Calculated properties

## PrY11In12S36 (Pm)
HSE06+D3 results
volume: 26.4 Å³ per atom

## HfAs2 (Pnma)
r2SCAN results
volume: 18.8 Å³ per atom

## Hf3MoC4 (R-3m), temperature: 1600
PET-MAD results
difference between the largest and the smallest expansion along the cell's axes, from 300 K to 1600 K, in dynamics under a universal potential: 0.2 10⁻⁶/K

## La3ZnAlS7 (10-10) surface (P6_3)
r2SCAN results
ionization potential: 5.60 eV

## RbCu3Te2 (C2/m)
HSE06 results
calculated band gap: 1.09 eV

## U3Fe4Ge4 (Immm), (114) surface
r2SCAN results
surface energy: 1.46 J/m²

## cuprostibite (Cu2Sb)
PBEsol results
shear modulus: 41 GPa
Young's modulus: 108 GPa
expt.: Young's modulus = 101 GPa (intermetallic grain in 70Bi-20Sb-10Cu solder, nanoindentation)

## BaIn2 (Imma), (011) surface
r2SCAN results
remark: on (011), N next to Ba, H to In
energy of NH3's fragments side by side in r2SCAN: -0.05 eV